DFT results

r2SCAN+rVV10//rev-vdW-DF2 gives the reaction Ru(CH2CHCHCH2)(PhEt)* → Ru(CH2CHCHCH2)* + PhEt* on Ru(10-15) precovered with 11.8 H per nm² (1.69 nm² cell, PhEt: ethylbenzene) (remark: the same calculation in rev-vdW-DF2 missed its lab check on clean surfaces' barriers) an energy of the transition state relative to the gas-phase reactant of -3.31 eV.
RPBE//rev-vdW-DF2 predicts that the reaction CH3OH* → CH3O* + H* on Rh(211) precovered with 5.6 Cl per nm² (1.07 nm² cell) (remark: any barrier to entering the layer is left out) has an energy of the transition state relative to the gas-phase reactant of 1.14 eV.
RPBE//rev-vdW-DF2 gives the N2H4* → 2 NH2* step on Mo(321) bearing an adlayer of 3.6 N(CH3)2/nm² (1.11 nm² surface supercell) (remark: any barrier to entering the layer is left out) an energy of the transition state relative to the gas-phase reactant of 0.46 eV.
RPBE//rev-vdW-DF2 predicts that the reaction Ir(C2H4)2(acac)* → Ir(CH3C(O)CC(CH3)O)(C2H4)2* + H* on Ir(111) precovered with 5.6 CO per nm² (1.61 nm² cell, acac: acetylacetonate) (remark: the barrier may be too high, as the path starts above the reactants' lowest state) has an energy of the transition state relative to the gas-phase reactant of 3.51 eV.
r2SCAN+rVV10//rev-vdW-DF2 gives the elementary step TaCl5* → TaCl4* + Cl* on the Si-terminated (10-12) surface of TaSi2 at a preadsorbed Si coverage of 11.8 nm⁻² (1.53 nm² surface supercell) (remark: the same calculation in rev-vdW-DF2 missed its lab check on clean surfaces' barriers) an energy of the transition state relative to the gas-phase reactant of -1.35 eV and an energy of the transition state less that on the clean surface, both relative to the gas of 0.23 eV.
rev-vdW-DF2 predicts that the reaction Al(N(CH3)2)3* → Al(N(CH3)2)2* + N(CH3)2* on Al-terminated θ-CuAl2(001) precovered with 21.9 Cu per nm² (1.83 nm² surface supercell) (remark: this method missed its lab check on clean surfaces' barriers; the layer has a lower arrangement that the search missed; the surface itself rearranges; the layer rearranges into a lower form than its reference; the layer is metastable) has an energy of the transition state relative to the gas-phase reactant of -2.26 eV and an energy of the transition state less that on the clean surface, both relative to the gas of -0.45 eV.
rev-vdW-DF2 gives the elementary step WOCl4* → WCl4* + O* on tetragonal WSi2(112) (Si termination) with N(CH3)2 pre-adsorbed at 3.2 per nm² (1.24 nm² surface supercell) (remark: this method missed its lab check on clean surfaces' barriers; the barrier may be far too high, as the path may not begin at the reactant's lowest pose; the surface itself rearranges; the path may rise further; any barrier to entering the layer is left out; only an estimate, as no saddle converged) an energy of the transition state relative to the gas-phase reactant of -0.65 eV.
optB88-vdW//rev-vdW-DF2 gives O transfer to the surface (MoO2Cl2* → MoOCl2* + O*) on the Si-terminated (112) slab of tetragonal MoSi2 with a preadsorbed Cl layer of 8.1 atoms nm⁻² (1.24 nm² surface supercell) (remark: the same calculation in rev-vdW-DF2 missed its lab check on clean surfaces' barriers; the layer has a lower arrangement that the search missed; the surface itself rearranges; the layer rearranges into a higher form than its reference, and a lower one may exist; may include a further rebuilding of the surface; any barrier to entering the layer is left out) an energy of the transition state relative to the gas-phase reactant of -0.74 eV.
rev-vdW-DF2 gives the reaction SiH3N(CH3)2* → SiH2N(CH3)2* + H* on Si-terminated IrSi(011) (axes b < a < c) precovered with 3.8 N(CH3)2 per nm² (1.57 nm² surface supercell) (remark: this method missed its lab check on clean surfaces' barriers; the layer rearranges into a higher form than its reference, and a lower one may exist; any barrier to entering the layer is left out) an energy of the transition state relative to the gas-phase reactant of -0.20 eV.
RPBE//rev-vdW-DF2 gives the elementary step SiH3N(CH3)2* → SiH2N(CH3)2* + H* on CoSi(100) (Co/Si termination, PF3 precoverage 4.3 nm⁻²) (1.17 nm² surface supercell) an energy of the transition state relative to the gas-phase reactant of 0.34 eV and an energy of the transition state less that on the clean surface, both relative to the gas of 1.07 eV.
rev-vdW-DF2 predicts that the splitting of surface-bound SiCl2 into adsorbed SiCl and one chlorine adatom on the silicon-terminated (110) face of Mo3Si precovered with 14.8 nitrogen atoms per square nanometer (1.35 nm² surface supercell) (remark: this method missed its lab check on clean surfaces' barriers; the layer has a lower arrangement that the search missed; the surface itself rearranges; may include a further rebuilding of the surface; any barrier to entering the layer is left out) has an energy of the transition state relative to the gas-phase reactant of -1.88 eV.
RPBE//rev-vdW-DF2 gives the surface reaction SiH2I2* → SiH2I* + I* over Si-terminated NbSi2(10-12) with a preadsorbed I density of 5.2 per nm² (1.53 nm² surface supercell) (remark: a lower path, on which other bonds change too, may exist) an energy of the transition state relative to the gas-phase reactant of 1.91 eV.
r2SCAN+rVV10//rev-vdW-DF2 gives the decomposition of SiH4* to SiH3* + H* over Ni/Si-terminated NiSi(111) in the presence of preadsorbed atomic chlorine (6.9 atoms/nm²) (1.16 nm² surface supercell) (remark: the same calculation in rev-vdW-DF2 missed its lab check on clean surfaces' barriers; any barrier to entering the layer is left out) an energy of the transition state relative to the gas-phase reactant of 0.02 eV.